Simulation summary

Calculations on the reaction Zn* + 2 F* + 2 HCl(g) → ZnCl2(g) + 2 HF(g) at the added Zn atom (originally bonded to 5 F) on ZnF2(110) with one added ZnF2 unit (1.65 nm² cell) with RPBE//r2SCAN+rVV10 (remark: r2SCAN+rVV10 missed its lab check on which materials etch) yield an overall reaction energy per atom removed of -0.50 eV. Calculations on the etch reaction HfF4(s) + 2 CO(g) → HfF4(CO)2(g) of bulk solid phase of HfF4 (C2/c) with rev-vdW-DF2//r2SCAN+rVV10 (remark: only r2SCAN+rVV10 has a lab check's verdict) yield an overall reaction energy per atom removed of 1.48 eV. With r2SCAN+rVV10, we obtain for the reaction Ga* + 3 F* + 3 CH3OH(g) → Ga vacancy + Ga(OCH3)3(g) + 3 HF(g) at a top Ga atom (originally bonded to 3 F and 2 O) on fluorinated beta-Ga2O3(010), 11.6 F/nm² (1.37 nm² supercell) (remark: this method missed its lab check on which materials etch; the surface is metastable, as it has a lower form) an overall reaction energy per atom removed of 5.78 eV. With r2SCAN+rVV10, we obtain for the reaction Zn* + 2 HCl(g) + CO(g) → Zn vacancy holding 2 H + ZnCl2(CO)(g) at a top Zn atom (originally bonded to 3 O) on bare wurtzite ZnO(10-10) (1.34 nm² cell) (remark: not checked against measurements) an overall reaction energy per atom removed of -1.34 eV.